DFT results

compound & space group & method & atomic volume [Å3/atom] \\
\hline
Sb$_{2}$Ga$_{2}$PAs$_{3}$ & R3m & DFT (PBE) & 28.9 \\